Simulation summary

Calculations on Cs2 Ge2 S2 Se2 Sr1 (space group C2/m, monoclinic) (using the Cs<sub>2</sub>SrSn<sub>2</sub>Se<sub>2</sub>S<sub>2</sub> cell parameters) with mBJ yield a calculated minimum vertical band gap of 1.520 eV. With DFT-r2SCAN, we obtain for Mg1 Ni2 Ta1 (space group P4/mmm, tetragonal) (using the MgTaRh<sub>2</sub> cell parameters) a calculated band-gap energy of 0.00 eV. With GLLB-SC, we obtain for NaTe (space group R3m) a calculated minimum vertical band gap of 0.897 eV. With DFT-r2SCAN, we obtain for Cd1 In2 O6 Zn2 (space group R3m, rhombohedral) ((11-20) in-plane biaxial strain of +3%, no out-of-plane cell relaxation) (remark: without LO-TO splitting) a highest phonon wavenumber at q = 0 (without LO–TO splitting) of 635 1/cm. Calculations on Sb3 Sc4 Se1 (space group Pm-3m, cubic) with DFT-PBEsol yield an electrical resistivity at 300 K of 26.7 uOhm cm. With DFT-HSE06, we obtain for Al3 As4 In1 (space group P-43m, cubic) a calculated band-gap energy of 2.17 eV. With DFT-PBEsol, we obtain for ZrTiSi (space group Fmmm) a near-Fermi-level density of states (DOS, window half-width ≈ 0.2 eV) of 0.694 states/eV per atom, a Hill-averaged shear modulus G<sub>H</sub> of 95.36 GPa, an E<sub>Hill</sub> of 231.7 GPa, a Drude ħω_p (rms average over x, y and z) of 3.189 eV, an orientation-averaged ρλ product of 16.49 10⁻¹⁶ Ω m² and a Poisson's ratio (Hill) of 0.215. With DFT-PBEsol, we obtain for Cu3 Se3 Te1 V1 (space group R3m, rhombohedral) a bulk modulus B of 40 GPa.